DFT results

r2SCAN gives NiSrO2 (space group Cmcm) a magnetization M of 0.00 μ_B/atom.